[ωB97X-D3(BJ)] gaseous MgH(NEt2), name: (diethylamido)hydridomagnesium: Hirshfeld charge q(Mg) = 0.53 e, q_Hirshfeld(terminal H on central Mg) = -0.25 e, net charge on the diethylamido moiety from Hirshfeld population analysis = -0.27 e